Calculated properties

Crystal  Space group  Case  Method  Remark  Result
amorphous SiO2 on amorphous InGaZnO4  -  O atom (bonded to 2 Si at 1.63 to 1.66 Å with an angle of 131°; 1.5 Å from the defect's centre; 5.4 Å into the amorphous SiO2 from the interface) at interstitial H (charge +1; 4.1 Å into the amorphous SiO2 from the interface) in a stack  HSE06 ΔSCF  atoms' shifts narrowly missed their lab check; one small model of the interface; includes this model's interface dipole  O 1s binding energy shift relative to the average inside the defect-free amorphous InGaZnO4 3.09 eV
a-In–Ga–Zn–O with cation ratio In:Ga:Zn = 1:1:2  -  metal with a share of the trapped electrons at an O vacancy holding one H (charge -1; with two electrons trapped on metals)  LAK on r2SCAN geometries  such values missed their lab check; a learned potential made the glass; some sites may ionize in a larger cell; some sites include a lasting rearrangement of the glass; most sites are probably less stable than at charge +1  mean abs(C_Q) of ⁷¹Ga for 12 sites with Ga as that atom 23.7 MHz; smallest magnitude of the ⁷¹Ga quadrupole coupling constant C_Q over 12 sites where the metal is Ga 15.6 MHz; largest absolute ⁷¹Ga NQCC (C_Q) across 12 sites where that atom is Ga 33.7 MHz; 1σ width of the distribution of ⁷¹Ga quadrupolar coupling magnitudes C_Q over 12 sites where that atom is gallium 5.9 MHz
reconstructed clean monoclinic HfO2(001) in which each replaced O then gave way to 2 Cl, at 2.8 per nm²  -  recoil ejection of HfCl2 from the surface, kick along the outward normal to the group HfCl2 as a whole with ligands that it shared with its neighbours, which has 3 Hf-O and 2 Cl-Hf bonds to the surface and whose Hf lies 2.27 Å below the highest atom, 1.06 nm² cell at 0 K, one trajectory after a recoil of 11.56 eV, the departing fragment being the kicked atoms with any ligands that hung on them, less any that have broken away  r2SCAN molecular dynamics  may be off, as the trajectory didn't conserve energy well  fragment rise at 245.04 fs 3.51 Å; fragment rise at 317.03 fs 4.00 Å
diamond-cubic Ge  Fd-3m  Au_Ge center, at the measured lattice, charge +1  DFT-r2SCAN  such values missed their lab check; the ground state's spin is unsure; one k-point can split like atoms by about 0.3 eV  initial-state chemical shift of the germanium 2p binding energy for one atom 2.4 Å from the centre of the defect, referenced to the perfect lattice -0.50 eV; initial-state Ge 2p BE shift vs. the perfect crystal (avg. of 3 atoms, 2.5 Å from defect center) 0.18 eV; initial-state chemical shift of the germanium 2p binding energy for one atom 3.9 Å from the centre of the defect, referenced to the perfect lattice 0.20 eV; initial-state Ge 2p core-level binding energy shift relative to the pristine crystal, averaged over 3 atoms at 4.0 Å from the defect center (lower value of 2 inequivalent site types at that distance) -0.04 eV; initial-state Ge 2p core-level binding energy shift relative to the pristine crystal, averaged over 5 atoms at 4.0 Å from the defect center (higher value of 2 inequivalent site types at that distance) 0.19 eV; initial-state Ge 2p BE shift vs. the perfect crystal (avg. of 2 atoms, 4.1 Å from defect center) 0.01 eV
In-O bond breaking by H2O in the water-solvated In(OH)2(H2O)-OIn(OH)2(H2O) cluster model of In2O3  -  3 further explicit waters, in pure water, hydrolysis  ωB97M-V/C-PCM//B3LYP-D4  this method missed its lab check; the change with temperature is unreliable; the metal has fewer neighbors than in many solids, so may react far more easily than its film; the metal may hold too few waters; ωB97M-V's barriers on metals are below measured ones; forms with a further bridge, which can be much lower, were left out  log10 k (Eyring, per bond, k in s⁻¹, 80 °C, pure water) 7.9; log10 k (Eyring, per bond, k in s⁻¹, 160 °C, pure water) 8.7
diamond cubic Si  Fd-3m  Te_Si–Te_Si pair, net spin 0 μB at charge +2 and 1 μB at charge +1  DFT-r2SCAN  it has rearranged away from the named sites; depends on the cell's size  configuration coordinate displacement ΔQ for the +2/+1 transition 1.06 amu^½ Å; maximum displacement of any atom between the q = +2 and q = +1 geometries 0.08 Å
ordered Hf0.5Zr0.5O2  Pc  N_O center, on the O site with 2 Hf + 2 Zr neighbours at a mean 2.19 Å, net spin 0 μB at charge +5 and 1 μB at charge +4, in a metastable form at charge +5  HSE06 + one-dimensional multiphonon theory  it has rearranged away from the named sites; one charge is never the lowest (negative U); an unsure charge correction; a lower structure may be missing; the host also self-traps holes; the repulsion is overstated; such values missed their lab check badly, and real capture can be far faster  σp(T = 300 K) for direct multiphonon capture of a hole at a defect of charge +4 2.7e-23 cm²; σp(T = 450 K) for direct multiphonon capture of a hole at a defect of charge +4 1.1e-21 cm²; nonradiative hole capture coefficient at 300 K, direct multiphonon emission, for a centre initially in charge state +4 2e-16 cm³/s; activation energy of the hole capture cross section near 300 K for charge state +4 0.26 eV
ordered In0.25Al0.75As  P-43m  Sr_In center, an ordered alloy  r2SCAN with HSE06 band edges  a further charge may be stable; this method missed its lab check  highest stable charge q 0.00 e; lowest stable charge state -1 e